DFT results

PBE+D3(BJ) gives ZrSn2S6 (C2/m) a unit-cell parameter a of 13.10 Å, a b lattice parameter of 3.649 Å, a length of lattice vector c of 8.697 Å, a ρ_calc of 4.289 g/cm3, an average distance from each atom to its closest neighbor of 2.562 Å and a β (conventional cell) of 103.9 deg.
revPBE predicts that a 2D sheet of Mo2S3SeTe4W2 (remark: doubtful: it includes the strain energy of another functional's geometry) has an E_mix (reference: WMoS2Te2 and WMoSe2Te2 sheets of the same type) of -1.836 meV per atom.
WC predicts that the scandium gallium aluminum nitride Sc2GaAl3N6 (#12) (remark: doubtful) has an effective mass of electrons of 0.47 m₀.
PBE predicts that the titanium germanide Ti5Ge3 (#193) has a density of states N(E) averaged over approximately E_F ± 0.4 eV of 0.724 states/eV per atom.